Task: estimate the HSE06 hybrid DFT result for the (010) surface of ordered In0.8Al0.2P0.4Sb0.6 (Cm, #8) (slab thickness = 6.5 Å).
Answer: theoretical band gap 0.88 eV